First-principles data

Task: estimate the LAK on r²SCAN geometries result for an In atom (bonded to 6 O; 3.11 Å from the defect) at interstitial H (charge -1; as H on metal; nearest metals Zn at 1.8 Å, In at 1.9 Å, Zn at 2.5 Å, Ga at 2.8 Å and In at 3.1 Å) in low-density amorphous InGaZnO4 (5.53 g/cm³) (remark: such values missed their lab check, which had only other elements; a learned potential made the glass; usually not the lowest form at this charge).
Answer: quadrupole coupling C_Q of ¹¹⁵In 234 MHz